First-principles data

Calculations on Na2AcPuO6 (No. 14) with r2SCAN+U yield an E_hull of 51 meV atom⁻¹ and a density ρ of 6.83 g/cm³.
With r2SCAN, we obtain for Nb2AlSb3 (No. 115) an imaginary dielectric function ε2 (interband only) at 0.5 eV of 23, an imaginary dielectric function ε2 (interband only) at 0.75 eV of 23, an imaginary dielectric function ε2 (interband only) at 1 eV of 14, an imaginary dielectric function ε2 (interband only) at 1.25 eV of 13, an imaginary dielectric function ε2 (interband only) at 1.5 eV of 15 and an imaginary dielectric function ε2 (interband only) at 2 eV of 17.